DFT results

Formula & Space group & Functional & Result \\
\hline
Li4CoPdO6 & C2 & r2SCAN+U & electron effective mass for density of states calculations 12 m_0; effective conduction band density of states (300 K) 1.1e+21 cm⁻³; CB1–CB2 separation within the CBM spin channel 0.12 eV; hole eff. mass 3.2 m_0; hole density-of-states effective mass 3.1 m_0; Nv at 300 K 1.3e+20 cm⁻³ \\
allochalcoselite (PbCu6O2(SeO3)2Cl5) & - & r2SCAN+rVV10 & electron effective mass for density of states calculations 4.3 m_0; effective conduction band density of states (300 K) 2.2e+20 cm⁻³; CB1–CB2 separation within the CBM spin channel 0.13 eV; hole density-of-states effective mass 17 m_0; Nv at 300 K 1.7e+21 cm⁻³; valence-band separation Ev1 − Ev2 within the VBM spin channel 0.03 eV \\